Q: What does rev-vdW-DF2//r²SCAN+rVV10 give for an inhibitor layer of aniline (bound by aniline → C6H6N* + H*, opening a bond of the surface) on Si0.5Ge0.5(100), with OH on each dimer's Si and H on its Ge, on alternate sides of the row (1.22 nm² cell) (remark: r2SCAN+rVV10 missed its lab check on layers' densities and losses; this layer may not form)?
A: The maximum coverage before sites run out or added molecules gain over 0.6 eV less than the first is 3.3 molecules per nm².

Q: What does RPBE//r²SCAN+rVV10 give for an inhibitor layer of 1,3-diisopropylimidazol-2-ylidene (bound by IiPr → C9H15N2* + ½ H2) on bare TiN(100) (1.78 nm² cell) (remark: r2SCAN+rVV10 missed its lab check on layers' densities and losses; its electronic state is in doubt)?
A: The maximum coverage before sites run out or added molecules gain over 0.5 eV less than the first is 1.1 molecules per nm².

Task: estimate the optB88-vdW//r²SCAN+rVV10 result for an inhibitor layer of ethanol (bound by EtOH + OH* → C2H5O* + H2O) on wurtzite CoO(0001) with 5.7 bridging OH per nm² (a model of cobalt's native oxide) (1.40 nm² cell) (remark: r2SCAN+rVV10 missed its lab check on layers' densities and losses; this method nearly closes the oxide's gap).
Answer: maximum coverage before sites run out or added molecules gain over 0.9 eV less than the first 5.7 molecules per nm²

Q: What does optB88-vdW//r²SCAN+rVV10 give for an inhibitor layer of p-toluidine (bound by toluidine + OH* → C7H8N* + H2O) on amorphous HfO2 with 6.7 OH per nm² (1.19 nm² cell) (remark: r2SCAN+rVV10 missed its lab check on layers' densities and losses; one patch of a glass that a learned potential made; the full layer is unfavourable at 200 °C and 100 Pa)?
A: The maximum coverage before sites run out or added molecules gain over 0.5 eV less than the first is 4.2 molecules per nm².

Task: estimate the r²SCAN+rVV10 result for an inhibitor layer of bis(dimethylamino)dimethylsilane (bound by SiMe2(NMe2)2 + H* → SiC4H12N* + C2H7N) on a-MoO$_3$ with 4.1 OH/nm² (Mo native oxide model) (1.46 nm² periodic slab model) (remark: this method missed its lab check on layers' densities and losses; one patch of a glass that a learned potential made; this layer may not form).
Answer: maximum coverage before sites run out or added molecules gain over 0.7 eV less than the first 2.0 molecules per nm²

Q: What does optB88-vdW//r²SCAN+rVV10 give for an inhibitor layer of aniline (bound by aniline → C6H6N* + ½ H2) on bare cubic TaN(100), distorted (1.54 nm² periodic slab model) (remark: r2SCAN+rVV10 missed its lab check on layers' densities and losses; its electronic state is in doubt)?
A: The maximum coverage before sites run out or added molecules gain over 1.3 eV less than the first is 3.9 molecules per nm².

Q: What does r²SCAN+rVV10 give for an inhibitor layer of CF3C2H4SH (bound by CF3C2H4SH → C3H4SF3* + ½ H2) on bare copper(111) (1.48 nm² periodic slab model) (remark: this method missed its lab check on layers' densities and losses)?
A: The maximum coverage before sites run out or added molecules gain over 0.9 eV less than the first is 6.1 molecules per nm².

Task: estimate the optB88-vdW//r²SCAN+rVV10 result for an inhibitor layer of pyridine (bound by pyridine → pyridine*) on disordered RuO2 layer on Ru(0001), with 3.8 OH per nm² (a model of ruthenium's native oxide) (1.57 nm² cell) (remark: r2SCAN+rVV10 missed its lab check on layers' densities and losses; its electronic state is in doubt; one more molecule would fit; one patch of a glass that a learned potential made).
Answer: maximum coverage before sites run out or added molecules gain over 0.5 eV less than the first 1.9 molecules per nm²

Q: What does rev-vdW-DF2//r²SCAN+rVV10 give for an inhibitor layer of butanethiol (bound by BuSH + OH* → C4H9S* + H2O) on GaN(0001) with 75% of the surface Ga atoms bearing OH and 25% bearing H$_2$O (1.05 nm² periodic slab model) (remark: r2SCAN+rVV10 missed its lab check on layers' densities and losses; another form might fill its gaps; the slab has a lower form; this layer may not form)?
A: The maximum coverage before sites run out or added molecules gain over 0.6 eV less than the first is 2.9 molecules per nm².

Q: What does rev-vdW-DF2//r²SCAN+rVV10 give for an inhibitor layer of pinacolborane (bound by HBpin → BC6H12O2* + ½ H2) on bare Mo(110) (1.54 nm² cell) (remark: r2SCAN+rVV10 missed its lab check on layers' densities and losses)?
A: The maximum coverage before sites run out or added molecules gain over 1.5 eV less than the first is 2.6 molecules per nm².

Task: estimate the rev-vdW-DF2//r²SCAN+rVV10 result for an inhibitor layer of pinacolborane (bound by HBpin → BC6H12O2* + ½ H2) on bare ruthenium(0001) (1.57 nm² periodic slab model) (remark: r2SCAN+rVV10 missed its lab check on layers' densities and losses).
Answer: maximum coverage before sites run out or added molecules gain over 1.3 eV less than the first 2.5 molecules per nm²

Q: What does optB88-vdW//r²SCAN+rVV10 give for an inhibitor layer of butanethiol (bound by BuSH → C4H9S* + ½ H2) on bare tantalum(110) (1.23 nm² periodic slab model) (remark: r2SCAN+rVV10 missed its lab check on layers' densities and losses)?
A: The maximum coverage before sites run out or added molecules gain over 2.0 eV less than the first is 6.5 molecules per nm².

Q: What does r²SCAN+rVV10 give for an inhibitor layer of butanethiol (bound by BuSH → C4H9S* + ½ H2) on bare rhodium(111) (0.99 nm² periodic slab model) (remark: this method missed its lab check on layers' densities and losses)?
A: The maximum coverage before sites run out or added molecules gain over 2.0 eV less than the first is 7.0 molecules per nm².